When Ta<sub>Al</sub> in corundum (Al<sub>2</sub>O<sub>3</sub>) (net spin 1 μB at charge +1 and 2 μB at charge 0) is calculated with HISS (remark: such values missed their lab check), the vertical emission energy if radiative (electron capture at charge +1) is 2.08 eV, the vertical photoionization energy (electron release from charge 0) is 4.53 eV, the vertical emission energy if radiative (hole capture at charge 0) is 4.91 eV and the vertical photoionization energy (hole release from charge +1) is 7.36 eV. We ran DD-r2SCAN on W<sub>i</sub> in baddeleyite-type HfO<sub>2</sub> (net spin 1 μB at charge +5 and 0 μB at charge +4) (remark: the spin is unsure; an unsure charge correction; the host also self-traps holes; such values missed their lab check) and found that its vertical emission energy if radiative (hole capture at charge +4) is 1.46 eV and its vertical photoionization energy (hole release from charge +5) is 3.20 eV. We ran HISS on Pb<sub>Zr</sub> in m-ZrO<sub>2</sub> (net spin 0 μB at charge 0 and 1 μB at charge -1) (remark: one charge is never the lowest (negative U); the host also self-traps holes; such values missed their lab check) and found that its vertical emission energy if radiative (hole capture at charge -1) is 2.62 eV and its vertical photoionization energy (hole release from charge 0) is 5.18 eV. We ran HISS on Sc<sub>C</sub> in diamond (C) (net spin 1 μB at charge 0 and 0 μB at charge -1) (remark: such values missed their lab check) and found that its vertical emission energy if radiative (electron capture at charge 0) is 3.37 eV, its vertical photoionization energy (electron release from charge -1) is 4.16 eV, its vertical emission energy if radiative (hole capture at charge -1) is 1.86 eV and its vertical photoionization energy (hole release from charge 0) is 2.65 eV.